{"compound": "La6 Ni1 Sn2", "space_group": "Fm-3m", "method": "DFT-PBEsol", "average DOS within approximately ±0.4 eV of the Fermi level [states/eV per atom]": 0.997}
{"compound": "La13Zn2", "space_group": "P-1", "system": "Au substituting for Zn, 1 in 4", "method": "HSE12", "average DOS within approximately ±0.4 eV of the Fermi level [states/eV per atom]": 0.994}
{"compound": "Ge3 Si2 Sn3", "space_group": "Pm", "system": "Sb_Sn (next to 3 Ge and 1 Sn), 1-in-12 replacement", "method": "DFT-PBEsol", "remark": "doubtful", "average DOS within approximately ±0.4 eV of the Fermi level [states/eV per atom]": 0.159}
{"compound": "Cu1 Pt4 Se8", "space_group": "R-3m", "system": "S_Se (3-fold site), 1-in-16 replacement", "method": "vdW-DF3-opt1", "average DOS within approximately ±0.4 eV of the Fermi level [states/eV per atom]": 0.269}
{"compound": "Ge2 Nb1 Ti2", "space_group": "P4/mbm", "method": "GAM", "average DOS within approximately ±0.4 eV of the Fermi level [states/eV per atom]": 0.504}
{"compound": "Ca3Pt4Zn7", "space_group": "P-1", "system": "Cd substituting for Zn (next to 3 Pt and 5 Zn), 1 in 14", "method": "rev-vdW-DF2", "average DOS within approximately ±0.4 eV of the Fermi level [states/eV per atom]": 0.380}
{"compound": "Ir1 Ni3 Y2", "space_group": "R-3m", "system": "neutral Ni_Y, calculated in a cell of 24 atoms", "method": "DFT-r2SCAN", "average DOS within approximately ±0.4 eV of the Fermi level [states/eV per atom]": 0.849}
{"compound": "Ba5 O14 V5", "space_group": "P-3m1", "system": "Nb_V (site 2 of 3), 1-in-5 replacement", "method": "DFT (LDA)", "average DOS within approximately ±0.4 eV of the Fermi level [states/eV per atom]": 0.439, "degree of spin polarisation around EF [%]": 33.68, "total magnetic moment per cell [Bohr magnetons]": 4.607, "maximum atom-resolved spin moment [Bohr magnetons]": 1.490}
{"compound": "vanadyl molybdate", "space_group": "P4/n", "system": "Au_Mo, 1-in-4 replacement", "method": "vdW-DF-cx", "average DOS within approximately ±0.4 eV of the Fermi level [states/eV per atom]": 0.094, "degree of spin polarisation around EF [%]": -5.55, "total magnetic moment per cell [Bohr magnetons]": 0.984, "maximum atom-resolved spin moment [Bohr magnetons]": 0.475}
{"compound": "WMo2Ru5", "space_group": "Fmm2", "system": "neutral B interstitial, 32-atom cell", "method": "DFT-r2SCAN", "average DOS within approximately ±0.4 eV of the Fermi level [states/eV per atom]": 0.737}
{"compound": "C4 Mo1 Ti1 Zr2", "space_group": "C2/m", "system": "neutral v_Ti, calculated in a cell of 32 atoms", "method": "DFT-HSE06", "average DOS within approximately ±0.4 eV of the Fermi level [states/eV per atom]": 0.184}
{"compound": "TiNbFe4", "space_group": "F-43m", "method": "mBEEF", "remark": "doubtful", "average DOS within approximately ±0.4 eV of the Fermi level [states/eV per atom]": 0.897, "degree of spin polarisation around EF [%]": -22.63, "maximum atom-resolved spin moment [Bohr magnetons]": 2.284}
{"compound": "PtTiNb2S8", "space_group": "P3m1", "system": "Zr substituting for Nb (site 2 of 2), 1 in 8", "method": "EV93", "average DOS within approximately ±0.4 eV of the Fermi level [states/eV per atom]": 0.352}
{"compound": "Ca5Zn2Al", "space_group": "Fmmm", "system": "neutral Zn-on-Al antisite, 32-atom cell", "method": "r2SCAN+D3(BJ)", "average DOS within approximately ±0.4 eV of the Fermi level [states/eV per atom]": 0.789}
{"compound": "Mo5Cr3N8", "space_group": "P3m1", "method": "DFT (LDA)", "average DOS within approximately ±0.4 eV of the Fermi level [states/eV per atom]": 0.557}
{"compound": "VPd12Ag3", "space_group": "P4/mmm", "method": "WC", "average DOS within approximately ±0.4 eV of the Fermi level [states/eV per atom]": 1.001}
{"compound": "Co1 Cu2 In3", "space_group": "C2/m", "method": "N12", "average DOS within approximately ±0.4 eV of the Fermi level [states/eV per atom]": 0.412}
{"compound": "Ag1 Cl3 Cs1", "space_group": "I4/mmm", "system": "neutral v_Ag (6-fold site), calculated in a cell of 40 atoms", "method": "DFT-r2SCAN", "average DOS within approximately ±0.4 eV of the Fermi level [states/eV per atom]": 0.272}
{"compound": "Ag1 Al2 Cu2 Pt3", "space_group": "Pmmm", "system": "neutral Cu_Al, calculated in a cell of 32 atoms", "method": "DFT-HSE06", "average DOS within approximately ±0.4 eV of the Fermi level [states/eV per atom]": 0.196}
{"compound": "Rh3 Ti1", "space_group": "Pm-3m", "system": "W_Ti, 1-in-8 replacement", "method": "r2SCAN+SOC", "average DOS within approximately ±0.4 eV of the Fermi level [states/eV per atom]": 0.759}
{"compound": "Sc8CAs3S3", "space_group": "R-3m", "method": "DFT-HSE06", "average DOS within approximately ±0.4 eV of the Fermi level [states/eV per atom]": 0.420}
{"compound": "TaV2SnS8", "space_group": "P2/m", "system": "In substituting for V (site 2 of 2), 1 in 4", "method": "r2SCAN+D3(BJ)", "average DOS within approximately ±0.4 eV of the Fermi level [states/eV per atom]": 0.308, "degree of spin polarisation around EF [%]": 75.73, "total magnetic moment per cell [Bohr magnetons]": 3.989, "maximum atom-resolved spin moment [Bohr magnetons]": 1.636}
{"compound": "Ag3 Co1 Ti4", "space_group": "C222", "method": "DFT-PBEsol", "average DOS within approximately ±0.4 eV of the Fermi level [states/eV per atom]": 1.244}
{"compound": "Al1 Au3 Mn2", "space_group": "P4mm", "method": "WC", "average DOS within approximately ±0.4 eV of the Fermi level [states/eV per atom]": 0.503, "degree of spin polarisation around EF [%]": -38.84, "maximum atom-resolved spin moment [Bohr magnetons]": 4.142}